Computed values

According to r2SCAN+rVV10, La3MnAlSe7 [P63] (at 600 K) has a frequency below which heat is carried in 100 nm grains (50%) of 31 cm-1 and a frequency below which heat is carried in 100 nm grains (90%) of 92 cm-1.